First-principles data

| Crystal | Symmetry | Case | Functional | Remark | Result |
|---|---|---|---|---|---|
| AgAs2Na5S8 | Pm | - | DFT (PBEsol) | doubtful | extinction coefficient at 589 nm 0.289 |
| NbSi4Ti4V | P4/m | - | DFT (PBEsol) | doubtful: two programs disagree under PBEsol | extinction coefficient at 589 nm 2.979 |
| Os2SiGe | P21 | - | hybrid DFT (HSE06) | doubtful: two programs disagree under PBEsol | extinction coefficient at 589 nm 0.633 |
| AlLu3N | Pm-3m | - | DFT (PBEsol) | doubtful: two programs disagree under PBEsol | extinction coefficient at 589 nm 3.554 |
| AlGa3InSb5 | Cm | - | MGGAC | doubtful | extinction coefficient at 589 nm 0.218 |
| SnSO | P213 | - | DFT (r2SCAN) | doubtful | extinction coefficient at 589 nm 0.437 |
| MgPtO3 | R3c | Zn substituting for Mg, 1 in 8 | DFT (PBEsol) | doubtful | extinction coefficient at 589 nm 1.282 |
| GeS2 | P42/nmc | - | TPSS | doubtful | extinction coefficient at 589 nm 0.074; extinction coefficient at 193 nm 1.860 |
| Bi4SeTe5 | P2/m | - | HSE06+D3 | doubtful | extinction coefficient at 589 nm 2.442 |